Simulation summary

| compound | space group | method | remark | formation energy [eV per atom] |
|---|---|---|---|---|
| Rb2KInI4 | P2/m | optB88-vdW | doubtful: it includes the strain energy of another functional's geometry | -1.6 |
| BeHg4Se5 | I-4 | LDA | doubtful: it includes the strain energy of another functional's geometry | -0.3 |
| CaRu2S4O2 | C2 | PBEsol | - | -0.8 |
| Fe4Co5 | I4/mmm | HSE06 | doubtful: it relaxed to a cell whose proportions differ from the given one's by over 8% | -0.2 |
| TlCu3O2 | P2 | N12 | - | -0.4 |
| PtNi4Al5 | P4/mmm | PET-OMat-S (machine-learned potential) | - | -0.7 |
| In4GaN3As2 | R3m | PBEsol | - | 0.2 |
| LiPtGa | P6_3/mmc | r2SCAN+rVV10 | - | -0.7 |